| formula | functional | remark | result |
|---|---|---|---|
| the reaction MoH2Cp2* → MoHCp2* + H* on Mo(110) | harmonic transition-state theory on RPBE//rev-vdW-DF2 | an adsorbate's ring lies on the surface, and has nearly left its metal; it probably has a faster way to split | log10 of the rate constant of the forward reaction in s⁻¹ at 200 °C 11.8; log10 of the rate constant of the forward reaction in s⁻¹ at 300 °C 12.0; log10 of the rate constant of the forward reaction in s⁻¹ at 400 °C 12.2; log10 of the reverse rate constant in s⁻¹ at 300 °C, per site at unit coverages 9.9 |
| CH3OH* → CH3O* + H* on Hf/N-terminated HfN(100) | harmonic transition-state theory on r2SCAN+rVV10//rev-vdW-DF2 | the same calculation in rev-vdW-DF2 missed its lab check on barriers | log10 of the rate constant of the forward reaction in s⁻¹ at 200 °C 10.6; log10 of the rate constant of the forward reaction in s⁻¹ at 300 °C 11.0; log10 of the rate constant of the forward reaction in s⁻¹ at 400 °C 11.2; log10 of the reverse rate constant in s⁻¹ at 300 °C, per site at unit coverages -6.1; log10 of the reactive sticking coefficient at 300 °C 0.0 |
| reaction SiHOCH(CH3)2* → CH3CH(CH3)O* + SiH* on Si/Ti-terminated C54-TiSi2(131) (axes a < b < c) | harmonic transition-state theory on optB88-vdW//rev-vdW-DF2 | the same calculation in rev-vdW-DF2 missed its lab check on barriers | log10 of the rate constant of the forward reaction in s⁻¹ at 200 °C 11.7; log10 of the rate constant of the forward reaction in s⁻¹ at 300 °C 11.9; log10 of the rate constant of the forward reaction in s⁻¹ at 400 °C 12.0; log10 of the reverse rate constant in s⁻¹ at 300 °C, per site at unit coverages 7.8 |
| decomposition of surface-bound CH2C(CH2)NCHCHN to surface-bound CH2C(CH2)N and CHCHN on aluminum-terminated NiAl(100) | harmonic transition-state theory on RPBE//rev-vdW-DF2 | - | log10 of the rate constant of the forward reaction in s⁻¹ at 200 °C 0.9; log10 of the rate constant of the forward reaction in s⁻¹ at 300 °C 3.1; log10 of the rate constant of the forward reaction in s⁻¹ at 400 °C 4.7; log10 of the reverse rate constant in s⁻¹ at 300 °C, per site at unit coverages -11.7 |